Crystal & Space group & System & Theory & Heat of formation [eV atom⁻¹] & lab value \\
\hline
NbReO6 & No. 75 & - & r2SCAN+rVV10 & -2.2 & - \\
Hf2Ag & I4/mmm & - & r2SCAN+rVV10 & -0.1 & - \\
GdMnSi & No. 129 & - & r2SCAN & -0.7 & - \\
Bi2MgS4 & C2/m & - & r2SCAN+rVV10 & -0.8 & - \\
Li2Er8H8S9 & No. 160 & - & r2SCAN & -1.7 & - \\
KTa2AsS2 & No. 194 & - & r2SCAN+rVV10 & -1.1 & - \\
rock-salt cadmium oxide & - & - & PBE & -1.0 & formation enthalpy -61.7 kcal/mol (monteponite, 298 K) \\
Pb3TiO6 & No. 146 & - & r2SCAN & -1.8 & - \\
WSeBr & F-43m & - & r2SCAN & -0.5 & - \\
BaPd & Fm-3m & - & r2SCAN+rVV10 & -0.4 & - \\
KNi2P2 & No. 139 & - & PBE & -0.5 & - \\
ThIrGe2 & No. 63 & - & r2SCAN & -0.9 & - \\
Si2O(PO4)2 & No. 166 & - & r2SCAN & -2.5 & - \\
half-Heusler LiMgSb & - & - & r2SCAN & -0.7 & - \\
Ta2SiO7 & No. 5 & - & r2SCAN+rVV10 & -3.1 & - \\
ScIrB4 & P-6m2 & - & r2SCAN & -0.2 & - \\
LaLuBr2F4 & No. 160 & - & r2SCAN+D3 & -3.7 & - \\
ordered Sr0.5Ca0.5O & No. 166 & - & r2SCAN & -3.1 & - \\
KBF4 & P21/m & - & r2SCAN & -3.2 & KBF4 (Pnma): formation enthalpy -1882 kJ/mol (298 K) \\
naldrettite (Pd2Sb) & - & - & r2SCAN & -0.4 & - \\
BaScCu8 & No. 166 & no spin & r2SCAN & 0.0 & - \\
Sc4Sn2C & No. 139 & - & PBEsol & -0.8 & - \\
Zr4Cu7Al4 & No. 121 & - & r2SCAN & -0.4 & - \\
MoSi2-type Hf2Cu & I4/mmm & - & r2SCAN & -0.2 & - \\
NiGe & P6/mmm & no spin & r2SCAN & -0.2 & - \\
Zr2Ti5N8 & C2/m & - & r2SCAN & -1.8 & - \\
La2Sc2Ru3H2 & No. 139 & - & r2SCAN & -0.4 & - \\
Heusler Fe2VSi & - & - & r2SCAN & -0.4 & - \\
RbAuF6 & No. 205 & no spin & r2SCAN & -1.7 & - \\
ThSnF6 & No. 11 & - & r2SCAN+rVV10 & -3.7 & - \\
Sn2OSe & No. 62 & - & r2SCAN & -0.8 & - \\
Pd3AuH2 & No. 65 & - & r2SCAN+rVV10 & -0.1 & - \\